DFT results

PbSnGa2Mg8 (I4/mmm) / HSE06 / density of states within about 0.4 eV of the Fermi energy 0.300 states/eV per atom
MgZr2Pt (P4mm), neutral Pt-on-Mg antisite, 32-atom cell / r2SCAN / density of states within about 0.4 eV of the Fermi energy 0.514 states/eV per atom